Simulation summary

Q: What does RPBE give for Al2PAs (P3m1) (uniaxial ε_[0001] = +3%, ε_⊥ = 0)?
A: The hole mass (harmonic mean over directions) is 0.327 m_e, the energy relative to the unstrained cell is 8.870 meV/atom and the uniaxial stress, positive in tension is 4.122 GPa.

Q: What does PBEsol give for InGaMgO4 (R3m) ([0001] axis strained uniaxially by +0.5%) (remark: doubtful)?
A: The hole mass (harmonic mean over directions) is 2.801 m_e.

Q: What does PBEsol give for NaAlTe2 (I4/mcm) (-0.5% isotropic strain within the (001) plane) (remark: doubtful)?
A: The hole mass (harmonic mean over directions) is 0.464 m_e.

Task: estimate the PBE+D3(BJ) result for Ag2BrI (C2/m).
Answer: hole mass (harmonic mean over directions) 0.549 m_e

Q: What does LAK give for SnGeSiO6 (P2) (remark: doubtful)?
A: The hole mass (harmonic mean over directions) is 2.946 m_e.

Q: What does PBEsol give for W2MoO9 (Cmmm) (+3.6% biaxial strain in the (001) plane) (remark: doubtful: the gap is so narrow that the bands may be inverted)?
A: The hole mass (harmonic mean over directions) is 1.934 m_e.

Q: What does PBE+D3 give for MgCl2 (P42/mnm) (+1% isotropic strain within the (001) plane)?
A: The hole mass (harmonic mean over directions) is 1.549 m_e, the energy relative to the unstrained cell is 0.888 meV/atom and the mean in-plane stress, positive in tension is 0.622 GPa.

Q: What does PBE+D3(BJ) give for SiC (P3m1)?
A: The hole mass (harmonic mean over directions) is 0.569 m_e.
When SiC (phase not stated) is measured, the hole mass is 1 m_e (mean value).

Task: estimate the PBE result for Cd4HgZnS6 (Cm) (external pressure of 1 GPa).
Answer: hole mass (harmonic mean over directions) 0.255 m_e

Q: What does LDA give for Sr2HfZrO6 (I4/m) (under biaxial strain of -1.5% in the (001) plane, other dimensions fixed) (remark: doubtful)?
A: The hole mass (harmonic mean over directions) is 2.496 m_e.

Q: What does PBE+D3 give for Ga2Al3P3As2 (Cm) (-3% isotropic strain within the (100) plane)?
A: The hole mass (harmonic mean over directions) is 0.250 m_e.

Q: What does MS2 give for MoSeTe (P-6m2)?
A: The hole mass (harmonic mean over directions) is 0.760 m_e.

Q: What does rev-vdW-DF2 give for WMo3Te8 (Imm2) (under biaxial strain of -1.5% in the (010) plane, other dimensions fixed)?
A: The hole mass (harmonic mean over directions) is 0.658 m_e and the mean in-plane stress, positive in tension is -2.518 GPa.

Task: estimate the PBE result for rutile TiO2 (external pressure of 6 GPa).
Answer: hole mass (harmonic mean over directions) 2.709 m_e
Measurements on TiO2 (anatase, I41/amd) at ambient pressure find a hole mass of 0.8 m_e (298 K).

Task: estimate the PBE result for LuGaYN3 (Imm2) (at 9 GPa).
Answer: hole mass (harmonic mean over directions) 0.534 m_e

Q: What does r2SCAN give for double perovskite LiSr2ReO6 (Fm-3m) (+1% uniaxial strain along [111]) (remark: doubtful)?
A: The hole mass (harmonic mean over directions) is 1.649 m_e.